Simulation summary

Q: What does r2SCAN+rVV10 give for CaS3Sr2 [Immm]?
A: The energy above hull is 17 meV/atom, the cohesive energy is 5.03 eV/atom and the density is 3.34 g/cm³.